| formula | method | remark | calculated Tauc gap energy E<sub>T</sub> [eV] | RI at 633 nm |
|---|---|---|---|---|
| amorphous Al<sub>0.5</sub>Si<sub>0.5</sub>O<sub>0.803</sub>N<sub>0.631</sub> | r2SCAN with HSE06's shift | a learned potential made the glass | 5.09 | 1.804 |
| amorphous 61.1HfO<sub>2</sub>-22.9Ta<sub>2</sub>O<sub>5</sub>-16Y<sub>2</sub>O<sub>3</sub> (mol%) | r2SCAN with HSE06's shift | a learned potential made the glass | 5.01 | 2.103 |
| amorphous Hf54Ti30Ta16 oxide | r2SCAN with HSE06's shift | a learned potential made the glass | 4.41 | 2.189 |
| amorphous 38.7SiO<sub>2</sub>-7.5La<sub>2</sub>O<sub>3</sub>-53.8TeO<sub>2</sub> (mol%) | r2SCAN with HSE06's shift | a learned potential made the glass | 3.93 | 1.917 |
| amorphous 65.5HfO<sub>2</sub>-14.5La<sub>2</sub>O<sub>3</sub>-6.7Al<sub>2</sub>O<sub>3</sub>-13.3TiO<sub>2</sub> (mol%) | r2SCAN with HSE06's shift | a learned potential made the glass | 4.46 | 2.073 |
| amorphous 78.2ZrO<sub>2</sub>-11.7Y<sub>2</sub>O<sub>3</sub>-10.1HfO<sub>2</sub> (mol%) | r2SCAN with HSE06's shift | a learned potential made the glass | 5.13 | 2.138 |
| amorphous 39.3HfO<sub>2</sub>-15.6Y<sub>2</sub>O<sub>3</sub>-24.3SiO<sub>2</sub>-20.8SrO (mol%) | r2SCAN with HSE06's shift | a learned potential made the glass | 5.74 | 1.887 |
| amorphous Al57Zr22Hf21 oxynitride with 33% N | r2SCAN with HSE06's shift | a learned potential made the glass | 3.89 | 2.102 |